DFT results

benzene adsorbed on bare cubic TaN(100), distorted, undissociated, 0.65 molecules/nm²
functional: r²SCAN+rVV10
remark: the thin slab distorts; the surface is metastable, as it has a lower form
shortest C_ads–Ta_surf bond distance: 2.29 Å
largest Δd(C-C) on adsorption: 0.100 Å
largest Δd(C-H) on adsorption: 0.012 Å

CF₂(ads) on clean Ta(110), undissociated, 0.81 molecules/nm²
functional: r²SCAN+rVV10
remark: at best metastable, as a reacted form is lower in r2SCAN+rVV10
shortest C_ads–Ta_surf bond distance: 2.08 Å
shortest F_ads–Ta_surf bond distance: 2.26 Å
largest Δd(C-F) on adsorption: 0.154 Å